Computed values

formula	case	functional	remark	ΔE_ads relative to the clean surface (positive = weaker adsorption) [eV]
RuCp2 adsorbed on Ru(0001) precovered with 3.8 NH per nm²	cell cross-section 1.59 nm^2	optB88-vdW//rev-vdW-DF2	the same calculation in rev-vdW-DF2 missed its lab check on clean surfaces; it binds differently on the clean surface	0.21